Computed values

ScYAsBi (space group R3m) | SCAN+rVV10 | calculated band gap 0.00 eV
CoIrRu16 (space group C2/m) | rSCAN | calculated band gap 0.00 eV
W₆Ag(101̄1) surface (space group R3̄), slab thickness = 7.8 Å | r2SCAN | calculated band gap 0.00 eV
CoCuSn₆(101̄0) surface (space group R3̄), slab thickness = 8.8 Å | HSE06 | calculated band gap 0.00 eV
bct Sn (space group I4/mmm), (101) surface, 15.4 Å film | HSE06 | calculated band gap 0.00 eV [observed: bulk Sn (α (gray tin), Fd-3m): band gap 0.0 eV (zero-gap)]
Zr₂Ni₄ZnAl(101̄0) surface (space group P3̄m1), slab thickness = 14.1 Å | HSE06 | calculated band gap 0.00 eV
La₅PbSiO₁₂ (space group C2) | HSE12 | calculated band gap 0.00 eV
Ti₄VN₄(001) surface (space group I4/m), slab thickness = 8.4 Å | HSE06 | calculated band gap 0.00 eV
AgSn4 (space group P4/nbm) | r2SCAN+SOC | calculated band gap 0.00 eV
Rh₂NiAl₄(101̄1) surface (space group R3̄m), slab thickness = 14.1 Å | HSE06 | calculated band gap 0.00 eV
ordered Cs₀.₅Na₂.₅Bi(112̄0) surface (space group P3m1), slab thickness = 10.9 Å | HSE06 | calculated band gap 0.48 eV
CaPdGe(010) surface (space group P2₁/c), slab thickness = 8.6 Å | HSE06 | calculated band gap 0.00 eV
ordered Cd₀.₂Hg₀.₂Mg₀.₃Zn₀.₃Se (space group Pm) | HSE06 | calculated band gap 1.39 eV
Ca2AgN (space group Cmcm), (001) surface, 14.6 Å film | HSE06 | calculated band gap 0.00 eV
InAl3As3Sb (space group Cm), (010) surface, 10.4 Å film | vdW-DF-cx | calculated band gap 0.81 eV
Y₂Co₃Ge(101̄0) surface (space group P6₃/mmc), slab thickness = 4.5 Å | PBEsol+DMFT | calculated band gap 0.00 eV
Mg4BiSbP2O12 (space group Amm2) | HSE06 | calculated band gap 4.70 eV
La6Pt4NiAuIn6 (space group P-62m) | HSE06 | calculated band gap 0.00 eV
Ba₂In₂Bi₂P(010) surface (space group C2/m), slab thickness = 8.6 Å | PBEsol | calculated band gap 0.00 eV
Ti₂Ru₅Al₃ (space group P2/m) | PBEsol+DMFT | calculated band gap 0.00 eV
Ba₉Bi₂AsO₃ (space group P3̄m1) | r2SCAN | calculated band gap 0.00 eV
Mn₂CoO₆ (space group P3̄1m), two-dimensional (2D) nanosheet, 1L | r2SCAN+D3(BJ) | calculated band gap 0.85 eV
ordered Sn₀.₅Ge₀.₅S₂ (space group I4̄) | MS1 | calculated band gap 2.72 eV
Y₃PtZn₃Si₂, slab model of the (101̄0) surface, thickness t ≈ 12 Å (ordered-cell indices), Lu substitution at the outermost Y sites | HSE06 | calculated band gap 0.00 eV